Simulation summary

Formula & System & Theory & Remark & Binding energy E$_b$ of the gallium 2p3/2 level with respect to the vacuum level of the surface without adsorbates (calibrated to one measured line) [eV] \\
\hline
(010) β-Ga$_2$O$_3$ hydroxylated to 5.8 bridging and 5.8 terminal OH/nm² & surface Ga atom (bonded to 5 O; 1.6 Å below the adsorbate-free surface's top heavy atom) beside the adsorbed product of the step O-H* + Si2Cl6 → O-Si(SiCl3)Cl2* + HCl (SiCl3 = trichlorosilyl), surface coverage 0.73 nm⁻² & r2SCAN ΔSCF on r2SCAN+rVV10 geometries & its lab check passed, but had no case like this; its calibration, in a metal, may not carry over; the product may have lower forms & 1122.82 \\